β-Ga2O3 (C2/m), Sr on Ga's site, charge 0, spin 1/2, on the Ga site with 6 O at a mean 2.00 Å, about C1 symmetry, nucleus: Ga with 6 O at 1.93 to 2.09 Å, 2.09 Å from the atom with the most spin; DD-PBE0 on HSE06 geometries (remark: a lower, rearranged state exists; the isotropic part lacks core polarization); isotropic ⁶⁹Ga hyperfine coupling a -32.0 MHz; axial ⁶⁹Ga hyperfine coupling b (A∥ = a + 2b) 0.49 MHz
reaction Ir(C2H4)2(Cp)* + H* → Ir(C2H4)2* + CpH* on Ir(211); optB88-vdW//rev-vdW-DF2 (remark: this method puts whole depositions too far uphill; an adsorbate's ring lies on the surface, and has nearly left its metal); reaction energy (each species adsorbed separately) -0.59 eV